Compound	Space group	Method	Calculated bandgap [eV]
Ag4SiCO6	Pm	hybrid DFT (HSE06)	1.33